Simulation summary

a-HfO₂ with a surface OH coverage of 6.7 per nm², reaction O-[C6H12BO2]* + HfCl4 → O-HfCl3* + [C6H12BO2]Cl at a full inhibitor layer of pinacolborane (bound by HBpin + H* → BC6H12O2* + H2; 3.3 per nm²), less one molecule per cell,, 1.19 nm² cell, gas at 10 Pa by transition-state theory on ωB97M-V//r2SCAN+rVV10 (remark: not checked against measurements; one patch of a glass that a learned potential made; with estimated vibrations) => common logarithm of the forward reaction rate coefficient (per second, from the adsorbed state) at 250 °C 3.9
amorphous MoO3 with 4.1 OH per nm² (a model of molybdenum's native oxide), carrying the product of O-H* + Ru(EtCp)(NC4H4) → O-Ru(EtCp)* + pyrrole, reaction Ru(EtCp)* + H2 → RuH* + EtCpH, 1.46 nm² cell, gas at 10 Pa by transition-state theory on HSE06-D3(BJ)//r2SCAN+rVV10 (remark: not checked against measurements; from a constrained structure, not a true saddle; one patch of a glass that a learned potential made; the precursor's own reaction is doubtful; with estimated vibrations) => common logarithm of the forward reaction rate coefficient (per second, from the adsorbed state) at 250 °C 6.4
bare (110) face of tungsten, reaction Hf(OiPr)4 → Hf(OiPr)3* + OiPr* (Hf(OiPr)4 = tetraisopropoxohafnium) at a full inhibitor layer of butanethiol (bound by BuSH → C4H9S* + ½ H2; 6.1 per nm²), 1.48 nm² cell, gas at 10 Pa by transition-state theory on rev-vdW-DF2//r2SCAN+rVV10 (remark: not checked against measurements; a structure isn't fully relaxed; from a constrained structure, not a true saddle; with estimated vibrations) => common logarithm of the forward reaction rate coefficient (per second, from the adsorbed state) at 250 °C -79.7
amorphous SiO2 with 4.1 OH per nm², reaction [C6H5O3P]H* + Ru(EtCp)2 → [C6H5O3P]Ru(EtCp)* + EtCpH (Ru(EtCp)2 = bis(ethylcyclopentadienyl)ruthenium) at a full inhibitor layer of phenylphosphonic acid (bound by PhPO3H2 + OH* → PC6H6O3* + H2O; 3.4 per nm²), less one molecule per cell,, 1.45 nm² cell, gas at 10 Pa by transition-state theory on ωB97M-V//r2SCAN+rVV10 (remark: not checked against measurements; an unconfirmed saddle; one patch of a glass that a learned potential made; the slab has a lower form; with estimated vibrations) => common logarithm of the forward reaction rate coefficient (per second, from the adsorbed state) at 250 °C -16.0